First-principles data

compound  symmetry  case  theory  calculated band gap [eV]
monoclinic C20H8N2S4  P21  under 3 GPa  r2SCAN+D3(BJ)  1.7